Simulation summary

BaRuIn4 in Pmma; r²SCAN; per-atom electron population of the occupied Ba(5p) states 5.9; centre of gravity of the occupied Ba 5p states with respect to the Fermi energy -13.62 eV; per-atom electron population of the occupied Ru(4d) states 7.6; centre of gravity of the occupied Ru 4d states with respect to the Fermi energy -1.64 eV; per-atom electron population of the occupied In(5s) states 1.2; centre of gravity of the occupied In 5s states with respect to the Fermi energy -5.23 eV
RbAcGeSe4 in P21/m; r2SCAN+rVV10; per-atom electron population of the occupied Rb(4p) states 6.0; Rb 4p-band center vs. VBM (occupied states) -10.52 eV; per-atom electron population of the occupied Ac(6d) states 1.7; per-atom electron population of the occupied Ac(5f) states 0.4; Ac 5f-band center vs. VBM (occupied states) -1.92 eV; per-atom electron population of the occupied Ge(4s) states 1.2
Cu2EuGaO7Sr2 in #46; r2SCAN+U; per-atom electron population of the occupied Ga(4s) states 0.5; Ga 4s-band center vs. VBM (occupied states) -5.59 eV; per-atom electron population of the occupied Ga(4p) states 0.8; Ga 4p-band center vs. VBM (occupied states) -3.22 eV; per-atom electron population of the occupied O(2p) states 5.1; O 2p-band center vs. VBM (occupied states) -2.43 eV
trinickel phosphide (Ni3P) in #63; r²SCAN; per-atom electron population of the occupied Ni(3d) states 8.9; centre of gravity of the occupied Ni 3d states with respect to the Fermi energy -2.22 eV; per-atom electron population of the occupied P(3p) states 3.8; centre of gravity of the occupied P 3p states with respect to the Fermi energy -6.17 eV
NOSn2Ti6 in #12; r²SCAN; per-atom electron population of the occupied Ti(3d) states 2.9; centre of gravity of the occupied Ti 3d states with respect to the Fermi energy -1.89 eV; per-atom electron population of the occupied Sn(5s) states 1.3; centre of gravity of the occupied Sn 5s states with respect to the Fermi energy -8.57 eV; per-atom electron population of the occupied Sn(5p) states 3.2; centre of gravity of the occupied Sn 5p states with respect to the Fermi energy -3.21 eV
double perovskite CaO6Sr2Te; r²SCAN; per-atom electron population of the occupied Te(5s) states 0.7; Te 5s-band center vs. VBM (occupied states) -8.49 eV; per-atom electron population of the occupied Te(5p) states 1.2; Te 5p-band center vs. VBM (occupied states) -4.59 eV; per-atom electron population of the occupied O(2p) states 5.2; O 2p-band center vs. VBM (occupied states) -1.64 eV
PdRhSnZr in #216; r²SCAN; per-atom electron population of the occupied Sn(5s) states 1.3; centre of gravity of the occupied Sn 5s states with respect to the Fermi energy -8.57 eV; per-atom electron population of the occupied Sn(5p) states 2.9; centre of gravity of the occupied Sn 5p states with respect to the Fermi energy -3.78 eV
Cu4Sc2Si4Y in #71; r²SCAN; per-atom electron population of the occupied Y(4d) states 2.4; centre of gravity of the occupied Y 4d states with respect to the Fermi energy -2.70 eV; per-atom electron population of the occupied Sc(3d) states 2.0; centre of gravity of the occupied Sc 3d states with respect to the Fermi energy -2.33 eV; per-atom electron population of the occupied Cu(3d) states 9.7; centre of gravity of the occupied Cu 3d states with respect to the Fermi energy -3.71 eV
Ca2Rh4Sb3Sn in #115; r²SCAN; per-atom electron population of the occupied Sb(5s) states 1.6; centre of gravity of the occupied Sb 5s states with respect to the Fermi energy -10.29 eV; per-atom electron population of the occupied Sb(5p) states 3.5; centre of gravity of the occupied Sb 5p states with respect to the Fermi energy -3.90 eV
IrV5W2 in #139; r²SCAN; per-atom electron population of the occupied V(3d) states 3.9; centre of gravity of the occupied V 3d states with respect to the Fermi energy -1.87 eV; per-atom electron population of the occupied W(5d) states 5.1; centre of gravity of the occupied W 5d states with respect to the Fermi energy -2.48 eV; per-atom electron population of the occupied Ir(5d) states 7.8; centre of gravity of the occupied Ir 5d states with respect to the Fermi energy -4.12 eV
Cl6CsMgPd in #5; r2SCAN+rVV10; per-atom electron population of the occupied Cs(5p) states 6.0; Cs 5p-band center vs. VBM (occupied states) -7.20 eV; per-atom electron population of the occupied Pd(4d) states 8.4; Pd 4d-band center vs. VBM (occupied states) -3.33 eV; per-atom electron population of the occupied Cl(3p) states 5.5; Cl 3p-band center vs. VBM (occupied states) -2.60 eV
YMgAgGa in F-43m; r²SCAN; per-atom electron population of the occupied Ga(4p) states 2.9; centre of gravity of the occupied Ga 4p states with respect to the Fermi energy -2.29 eV
Mg2Ag9Al4 in P-3m1; r²SCAN; per-atom electron population of the occupied Ag(4d) states 9.8; centre of gravity of the occupied Ag 4d states with respect to the Fermi energy -5.46 eV; per-atom electron population of the occupied Al(3p) states 2.9; centre of gravity of the occupied Al 3p states with respect to the Fermi energy -3.37 eV
BiGe2La4 in #122; r²SCAN; per-atom electron population of the occupied La(5d) states 2.0; centre of gravity of the occupied La 5d states with respect to the Fermi energy -1.99 eV; per-atom electron population of the occupied La(4f) states 0.1; centre of gravity of the occupied La 4f states with respect to the Fermi energy -1.42 eV; per-atom electron population of the occupied Ge(4s) states 1.4; centre of gravity of the occupied Ge 4s states with respect to the Fermi energy -7.80 eV
AgInLa6 in #139; r²SCAN; per-atom electron population of the occupied La(5d) states 2.3; centre of gravity of the occupied La 5d states with respect to the Fermi energy -1.04 eV; per-atom electron population of the occupied La(4f) states 0.1; centre of gravity of the occupied La 4f states with respect to the Fermi energy -0.73 eV; per-atom electron population of the occupied Ag(4d) states 9.8; centre of gravity of the occupied Ag 4d states with respect to the Fermi energy -4.76 eV
CuMn3Pd12 in #123; r²SCAN; per-atom electron population of the occupied Mn(3d) states 5.4; centre of gravity of the occupied Mn 3d states with respect to the Fermi energy -2.92 eV; per-atom electron population of the occupied Pd(4d) states 9.4; centre of gravity of the occupied Pd 4d states with respect to the Fermi energy -2.69 eV; per-atom electron population of the occupied Cu(3d) states 9.8; centre of gravity of the occupied Cu 3d states with respect to the Fermi energy -2.10 eV